{"formula": "the reaction CH2CHCHCHO* + O* → CH2CHCHCO* + OH* on Rh(211)", "xc": "harmonic transition-state theory on RPBE//rev-vdW-DF2", "log10 of the forward rate constant in site⁻¹ s⁻¹ at 200 °C and unit coverages": -4.7, "log10 of the forward rate constant in site⁻¹ s⁻¹ at 300 °C and unit coverages": -1.7, "log10 of the forward rate constant in site⁻¹ s⁻¹ at 400 °C and unit coverages": 0.5, "log10 of the reverse rate constant in s⁻¹ at 300 °C, per site at unit coverages": 1.1}